According to transition-state theory on optB88-vdW//r²SCAN+rVV10 (no better than guessing on published processes), the initial uptake of bis(ethylbenzene)molybdenum with no inhibitor on bare Mo(110) versus chlorinated monoclinic HfO2(-111), with 2.3 terminal Cl and 6.9 bridging Cl per nm² (precursor partial pressure 10 Pa) (remark: r2SCAN+rVV10 missed its lab check on sticking probabilities; first steps on ideal surfaces, not a film's selectivity; this approach missed its lab check on selectivity; uptake on Mo(110) may be too high; uptake on chlorinated HfO2 may be too low) has a log10 of the adsorption rate ratio Mo(110)/chlorinated HfO2 at 150 °C of 10.4, a log10 of the adsorption rate ratio Mo(110)/chlorinated HfO2 at 250 °C of 9.3 and a log10 of the adsorption rate ratio Mo(110)/chlorinated HfO2 at 350 °C of 8.5.